Calculated properties

1. Mg₄TaVAs₆ in Cm: r2SCAN mean distance from the Ta site to its 4 nearest neighbours 2.463 Å